First-principles data

1. Ag4YMg6 [P-6m2], neutral silver-site vacancy (9-fold site), 33-atom host supercell, chemical potentials taken from the elemental phases: r2SCAN formation energy E_f 0.48 eV
2. Ga5InSb6 [R3], neutral indium antisite on the gallium site (site 2 of 3), 24-atom host supercell, chemical potentials taken from the elemental phases: mBEEF (remark: doubtful: it includes the strain energy of another functional's geometry) formation energy E_f 0.12 eV
3. K2HN3C3O3 [Cmcm], neutral carbon-site vacancy (site 1 of 2), 24-atom host supercell, chemical potentials taken from the elemental phases: PBEsol formation energy E_f 3.81 eV
4. Pb7STe6 [C2/m], neutral Pb vacancy (site 3 of 4), 42-atom cell, from the pure elements: LDA formation energy E_f 1.86 eV